* Aurivillius-phase SrBi2Ta2O9 [Cmc21], Mn on Sr's site: r2SCAN Mn–O nearest-neighbour bond length for charge +1 1.95 angstrom, Mn off-site displacement, q = +1 0.96 angstrom